Computed values

Within r2SCAN+rVV10, orthorhombic PdSn4 (Ccce) is found to have a shear modulus of 27 GPa and a modulus of elasticity of 72 GPa.